Simulation summary

Calculations on MgHgSn2P4 (space group I-4) with r2SCAN yield a Debye characteristic temperature from elastic data of 287.1 K. With r2SCAN, we obtain for Hf2NbTl (space group Cmcm) a Debye characteristic temperature from elastic data of 230.1 K.